First-principles data

optB88-vdW run on Fe2CoPd(001) surface (Cmcm, orthorhombic), 4.0 Å film (remark: doubtful: it includes the strain energy of another functional's geometry) finished: surface energy γ = 2.13 J/m2
vdW-DF-cx run on NbW2MoS8 (P3m1, trigonal), neutral V_S center (site 7 of 8), 36-atom cell finished: electronic density of states near the Fermi level (within about 0.4 eV) = 0.252 states/eV per atom